First-principles data

DFT (r2SCAN) predicts that Ta₃C₂ (P4/nmm) has an average volume per atom of 13 Å³/atom.
DFT (r2SCAN) gives Nd₂Tb₄O₈(O₂) (C2/m) an average volume per atom of 14 Å³/atom.
DFT (r2SCAN) predicts that YMo (P4/nmm) has an average volume per atom of 23 Å³/atom.
DFT (r2SCAN) gives SrLaNi₈B₂ (P6/mmm) an average volume per atom of 13 Å³/atom.
DFT (r2SCAN) predicts that Fe6PdCuAl8 (R3m) has an average volume per atom of 13 Å³/atom.
r2SCAN+rVV10 predicts that Sc2SnO5 (Pbcn) has an average volume per atom of 12 Å³/atom.
r2SCAN+rVV10 gives CrP₄ (P2₁/c) an average volume per atom of 16 Å³/atom.
r2SCAN+rVV10 gives Au₂IrWSe₆ (P2₁/m) an average volume per atom of 22 Å³/atom.
r2SCAN+rVV10 gives Sc₂VTe₅ (P-1) an average volume per atom of 29 Å³/atom.
r2SCAN+rVV10 gives LaMn₂SnBi₅ (P2₁/m) an average volume per atom of 29 Å³/atom.
DFT (r2SCAN) gives Zn3InSi (I4mm) an average volume per atom of 18 Å³/atom.
DFT (r2SCAN) predicts that TiMn₇Co₁₆Si₈ (Fm-3m) has an average volume per atom of 11 Å³/atom.
DFT (r2SCAN) predicts that RaCuNbS₄ (I-4) has an average volume per atom of 25 Å³/atom.
DFT (r2SCAN) gives FeScGaAlN₄ (P3m1) an average volume per atom of 11 Å³/atom.
r2SCAN+rVV10 predicts that Bi2GeS5 (P21/c) has an average volume per atom of 23 Å³/atom.
r2SCAN+rVV10 gives Ru₂Pd₃Sb₅ (Pmn2₁) an average volume per atom of 19 Å³/atom.
r2SCAN+rVV10 gives CdSnAs (P6₃mc) an average volume per atom of 29 Å³/atom.
DFT (r2SCAN) predicts that Ti₂Fe₂CuSb₂ (R3m) has an average volume per atom of 16 Å³/atom.
DFT (r2SCAN) gives ordered Cs₀.₂₅Rb₀.₇₅Au (R-3m) an average volume per atom of 44 Å³/atom.
r2SCAN+rVV10 predicts that Ge₃MoN₄ (Pmc2₁) has an average volume per atom of 12 Å³/atom.
DFT (r2SCAN) gives Y₈Si (C2/m) an average volume per atom of 31 Å³/atom.
r2SCAN+rVV10 predicts that PtSi₂As₄ (R-3) has an average volume per atom of 21 Å³/atom.
DFT (r2SCAN) predicts that HoTi₃Sn (I4/mmm) has an average volume per atom of 24 Å³/atom.
DFT (r2SCAN) predicts that CuNbO4 (I4/mcm) has an average volume per atom of 10 Å³/atom.